First-principles data

According to r²SCAN+rVV10, GeH₆K₂Pb (Pm) has a computed band gap of 2.7 eV.